Computed values

crystal; system; theory; remark; transition level above valence band of amorphous Si3N4 (+2/+1) [eV]; transition level above valence band of amorphous Si3N4 (+1/0) [eV]
interstitial O near the interface of SiO2 on Si3N4; 1.5 Å into the amorphous Si3N4 from interface 2, bonded to 3 Si at charge +2, bonded to 2 Si at charge -2; TASK; "one site in one model; one charge is only metastable; the glass itself may hold the carrier; includes a wider rearrangement of the stack; the defect moves or rebonds away from this site; the same calculation in HSE06 missed its lab check"; -0.64; -0.26